compound  case  functional  remark  C_Q(¹⁷O) [MHz]  asymmetry parameter η of the electric field gradient tensor
amorphous InGaZnO4 of low density (5.53 g/cm³)  O atom (bonded to 2 In and 1 Zn at 1.89 to 2.11 Å), defect-free, quenched sample 8  DFT (r2SCAN)  such values missed their lab check; a learned potential made the glass  4.11  0.84